Computed values

r2SCAN meta-GGA predicts that Ba2EuSb2 (barium europium antimonide) (P-3m1) has an elastic constant C44 of 16.00 GPa, a largest local spin magnetic moment μ_spin of 6.617 μB, a ν (Hill average) of 0.320, a polycrystalline longitudinal elastic wave velocity v_l of 2.857 km s⁻¹, an aggregate shear-wave velocity V_S of 1.471 km s⁻¹ and a Debye temperature from elastic constants of 140.8 K.

SCAN gives the Mo-Cu compound Mo2Cu3 (P4/nmm) (remark: doubtful: it includes the strain energy of another functional's geometry) an enthalpy of formation of 0.20 eV per atom.